Calculated properties

We ran r²SCAN on the (10-14) Ru3Nb2Ge2 surface [R3m] (half a layer of Ru termination above NbGe, from the bulk band edges) and found that its E_vac − E_VBM is 4.19 eV.